DFT results

We ran DFT-r2SCAN on Mg2MoO5 (P-1) and found that its density is 4.36 g/cm³, its energy above competing phases is 51 meV/atom and its cohesive energy is 5.47 eV/atom. We ran r2SCAN+U on La$_2$NiO$_5$ (P2$_1$) and found that its density is 6.55 g/cm³, its energy above competing phases is 68 meV/atom and its states at Fermi level is 0.22 per eV per atom.